First-principles data

F2 O3 P1 Y3 Zn1 (space group R$\bar{3}$m)
functional: DFT (r2SCAN)
bulk elastic modulus: 128 GPa

Al2OSe2 (space group R-3m)
functional: rev-vdW-DF2
magnetic moment: 0.0 μ_B/atom

Ag2S (space group P212121)
functional: hybrid DFT (HSE06)
computed VBM–CBM gap: 0.0 eV
experiment: Ag2S (α): band gap = 1.0 eV (approximate)

Ba3Ir (space group P63/mcm)
functional: r2SCAN+D3
remark: the magnetic order is undecided
maximum local magnetic moment: 0.03 Bohr magnetons
saturation magnetic polarisation J$_s$: 0.02 T
abs((N_↑ − N_↓)/(N_↑ + N_↓)) at E$_F$: 2 %

In2GaAl9Sb12 (space group Pm)
functional: r2SCAN+rVV10
shear modulus: 30 GPa
Young's modulus: 77 GPa

As2 Ba4 Te1 (space group Cc), (010) surface plane
functional: r2SCAN+rVV10
surface formation energy: 0.7 J/m²

B2 Cr1 Nb2 (space group P4/mbm)
functional: DFT (r2SCAN)
shear modulus: 201 GPa
Young's modulus: 482 GPa

Mo3 S5 Te1 (space group Cmc2$_1$), (113) surface plane
functional: r2SCAN+rVV10
remark: may be polar
surface formation energy: 1.1 J/m²

Sc4Cr5MoO24 (space group Cmm2)
functional: r2SCAN+rVV10
density ρ: 3.35 g/cc
atomization energy per atom: 5.66 eV/atom

SrCaScTaO6 (space group Pc)
functional: DFT (r2SCAN)
magnetic moment: 0.0 μ_B/atom

Ca1 Cd1 P4 Si2 (space group Pc), (010) surface plane
functional: DFT (r2SCAN)
surface formation energy: 0.6 J/m²

K3Nb6O16 (space group C2/m)
functional: DFT (r2SCAN)
volume per atom: 15 A^3/atom

Li2 Mg3 O6 Zr1 (space group C2/m), neutral vacancy on the O sublattice (V$_\text{O}$), in the oxygen-rich limit
functional: hybrid DFT (HSE06)
formation energy E$_f$: 6.9 eV

N1 Ti2 Zn1 (space group Cmcm)
functional: RPBE
remark: +1.44 eV on another face
difference in energy of adsorption (H minus Cl) at the GGA-RPBE level: 0.89 eV

MgHgO2 (space group R-3m)
functional: r2SCAN+rVV10
formation enthalpy: -1.7 eV/atom

Hf1 Si2 Ta3 (space group Cmmm), (131) surface plane
functional: DFT (r2SCAN)
work function: 4.3 eV